At the DFT (PBE) level, the (100) facet of CoFeB2 (space group Pmn21, #31) (4.5 Å film) shows a surface energy per unit area of 3.01 J/m^2.

At the DFT (PBE) level, the (100) facet of NiCo2Si6 (space group I4/mmm, #139) (5.7 Å film) shows a surface energy per unit area of 1.63 J/m^2.

At the DFT (PBEsol) level, the (110) facet of WSiO4 (space group I41md, #109) (8.7 Å film) shows a surface energy per unit area of 0.63 J/m^2.

At the PBEsol+D3 level, the (001) facet of θ-Al2O3 (space group C2/m, #12) (16.5 Å film) (remark: doubtful: it includes the strain energy of another functional's geometry) shows a surface energy per unit area of 2.23 J/m^2. As measured, Al2O3 (phase not stated) has a mean surface energy of 0.905 J/m² (polycrystal).

According to MEAM (force field), the (001) facet of Pt (21.8 Å film) has a surface energy per unit area of 2.27 J/m^2. In experiments on Pt (Fm-3m), the mean surface energy is 2.28 J/m² (at the melting point).

According to DFT (PBE), the (100) surface of FeCoN (space group Pmn21) (4.2 Å film) has a surface energy per unit area of 1.60 J/m^2.

At the PET-OMat-S (machine-learned potential) level, the (100) facet of In2Te5 (space group I4/m, #87) (12.0 Å film) shows a surface energy per unit area of 0.14 J/m^2.

According to PET-OMAD-S (machine-learned potential), the (10-10) facet of MoWSi2 (space group P-3m1, #164) (5.4 Å film) has a surface energy per unit area of 2.21 J/m^2.

According to PET-MAD-S 1.6 (machine-learned potential), the (001) surface of HfMoSi (space group Pnma) (4.1 Å film) has a surface energy per unit area of 2.69 J/m^2.

At the DFT (PBE) level, the (001) facet of B1 CdS (5.4 Å film) (remark: doubtful: it includes the strain energy of another functional's geometry) shows a surface energy per unit area of 0.18 J/m^2.

At the DFT (PBEsol) level, the (010) surface of Ga3As2Sb (space group Imm2) (18.5 Å film) shows a surface energy per unit area of 0.69 J/m^2.

According to AM05, the (110) facet of L10 NiFe (space group P4/mmm, #123) (8.7 Å film) has a surface energy per unit area of 3.00 J/m^2.

According to BLYP, the (001) facet of NbYO4 (space group P2/c, #13) (10.5 Å film) (remark: doubtful: it includes the strain energy of another functional's geometry) has a surface energy per unit area of 0.53 J/m^2.

At the r²SCAN+D3(BJ) level, the (11-20) surface of wurtzite AlAs (space group P63mc) (6.0 Å film) (remark: doubtful: it includes the strain energy of another functional's geometry) shows a surface energy per unit area of 0.97 J/m^2.

According to DFT (PBE), the (100) surface of HfNb3N4 (space group Imm2) (7.5 Å film) has a surface energy per unit area of 2.46 J/m^2.

According to DFT (PBEsol), the (311) facet of fluorite-type CoSi2 (4.8 Å film) has a surface energy per unit area of 2.27 J/m^2.

At the DFT (PBEsol) level, the (11-20) facet of Mo2WC3 (space group P-6m2, #187) (8.6 Å film) (remark: doubtful: it includes the strain energy of another functional's geometry) shows a surface energy per unit area of 4.06 J/m^2.

According to PBE+D3, the (100) facet of alpha-PbO2-type GeO2 (8.8 Å film) (remark: doubtful: it includes the strain energy of another functional's geometry) has a surface energy per unit area of 1.67 J/m^2.

According to PET-MAD-S 1.6 (machine-learned potential), the (100) facet of epsilon-InAu3 (9.4 Å film) has a surface energy per unit area of 0.74 J/m^2.

According to DFT (r2SCAN), the (11-20) facet of NiCo (space group P-6m2, #187) (8.6 Å film) (remark: doubtful: it includes the strain energy of another functional's geometry) has a surface energy per unit area of 2.58 J/m^2.

According to EAM (force field), the (11-20) facet of 2H-Ag (5.7 Å film) has a surface energy per unit area of 1.01 J/m^2. Experiment gives Ag (Fm-3m) a mean surface energy of 1.13 J/m² (solid-vapor interface).

According to PET-MAD-S 1.6 (machine-learned potential), the (101) facet of PtGe4 (space group P4/nbm, #125) (3.8 Å film) has a surface energy per unit area of 0.55 J/m^2.

According to optB88-vdW, the (010) surface of TlSbSn2O6 (space group Amm2) (5.8 Å film) (remark: doubtful: it includes the strain energy of another functional's geometry) has a surface energy per unit area of 0.72 J/m^2.

At the DFT (PBEsol) level, the (11-20) surface of ThAg2 (space group P6/mmm) (12.0 Å film) shows a surface energy per unit area of 1.50 J/m^2.